DFT results

| formula | symmetry | case | functional | remark | highest zone-center phonon frequency [cm⁻¹] |
|---|---|---|---|---|---|
| Ba$_{2}$BeN$_{2}$ | No. 139 | - | DFT (r2SCAN) | without LO-TO splitting | 1193 |
| ordered In$_{0.5}$Al$_{0.5}$P$_{0.25}$As$_{0.75}$ | No. 115 | (110) biaxial strain, ε = +2% | PBEsol+D4 | without LO-TO splitting | 369 |
| ordered Cd$_{2}$Sn$_{0.5}$Si$_{0.5}$O$_{4}$ | No. 82 | - | r2SCAN+D3(BJ)-ATM | without LO-TO splitting | 885 |
| VRh | No. 51 | - | DFT (r2SCAN) | without LO-TO splitting | 253 |
| β-dimolybdenum nitride | - | - | DFT (r2SCAN) | without LO-TO splitting | 629 |
| ordered In$_{0.25}$Ga$_{0.75}$P$_{0.5}$Sb$_{0.5}$ | No. 115 | (001) plane strained biaxially by -3%, remaining dimensions unchanged | PET-MAD-S 1.6 (machine-learned potential) | without LO-TO splitting | 355 |
| Y$_{5}$Ge | No. 12 | - | PET-OMat-S (machine-learned potential) | doubtful; without LO-TO splitting | 209 |
| Ca$_{3}$MgCu$_{2}$ | No. 123 | (100) biaxial strain, ε = +0.5% | DFT (PBEsol) | without LO-TO splitting | 206 |
| Pt5Ag | Cmmm | on the lattice of Pt5Cu | DFT (PBEsol) | without LO-TO splitting | 227 |
| HgNi | No. 221 | - | DFT (PBEsol) | without LO-TO splitting | 185 |
| Sr$_{2}$AsI | No. 166 | - | PET-OMAD-S (machine-learned potential) | without LO-TO splitting | 150 |
| GeSiCSn | No. 160 | - | DFT (LDA) | without LO-TO splitting | 732 |